DFT results

gaseous FeF3, name: iron trifluoride / ωB97X-D3(BJ) / Hirshfeld charge on the Fe atom: 0.82 e / Hirshfeld charge on each F atom: -0.27 e / Hirshfeld spin population on the Fe atom: 4.23 / Hirshfeld spin population on each F atom: 0.26